Calculated properties

Task: estimate the r2SCAN result for tetragonal Ti4Os5Al(215) surface (P4/mmm).
Answer: surface energy per unit area 3.30 J/m2

Q: What does r²SCAN+rVV10 give for orthorhombic CdVO3(011) surface (Pnma)?
A: The surface energy per unit area is 0.90 J/m2.

Task: estimate the r2SCAN result for hexagonal Zr5CoSb3(11-20) surface (P63/mcm).
Answer: surface energy per unit area 1.34 J/m2

Task: estimate the r²SCAN+rVV10 result for hexagonal Pd3Pb2Sb(10-10) surface (P63/mmc).
Answer: surface energy per unit area 0.98 J/m2

Task: estimate the r²SCAN+rVV10 result for triclinic Sr14Nb6O29(111) surface (P1).
Answer: surface energy per unit area 1.09 J/m2

Q: What does r2SCAN give for orthorhombic Ba4BiS2(011) surface (Cmcm)?
A: The surface energy per unit area is 0.44 J/m2.

Q: What does r²SCAN+rVV10 give for orthorhombic CaY2Ge4O12(010) surface (Cmme) (remark: may be polar)?
A: The surface energy per unit area is 1.60 J/m2.

Q: What does r2SCAN give for the (230) surface of MgCdZn2S4 (Pc)?
A: The surface energy per unit area is 0.51 J/m2.